DFT results

At the HISS level, Co2Ga4NiY (R-3m, rhombohedral) (-0.5% strain applied along the [0001] axis) shows a calculated energy band gap of 0.00 eV. According to MACE-MPA-0 (machine-learned potential), Br3TlYb (Pm-3m, cubic) has a bulk modulus B of 21 GPa. According to PBEsol+DMFT, TaW2Mo5 (I4/mmm) has a maximum PM-phase persistent d-shell moment of 0.066 μ_B, a largest equal-time local magnetic moment of any d shell of 1.747 μ_B and a QP mass enhancement of 1.067. According to PET-OMat-S (machine-learned potential), GeTe3Tl (P2_1/m, monoclinic) has a ΔHf of 0.00 eV/atom.